Simulation summary

When tetragonal Cd3ZnGe2Si2As8 (space group No. 81) (donors: 10, acceptors: 10, bias: 0.3) is calculated with HSE06 with spin-orbit coupling, on the junction's k-mesh, the calculated Eg of the junction material (with SOC) is 0.99 eV.
We ran HSE06 with spin-orbit coupling, on the junction's k-mesh on orthorhombic KMg2BiSe (space group No. 63) and found that its calculated Eg of the junction material (with SOC) is 1.59 eV.
We ran HSE06 with spin-orbit coupling, on the junction's k-mesh on orthorhombic ZnAlSbSe (space group No. 31) (donors: 5, acceptors: 5, bias: 0.3) and found that its calculated Eg of the junction material (with SOC) is 1.57 eV.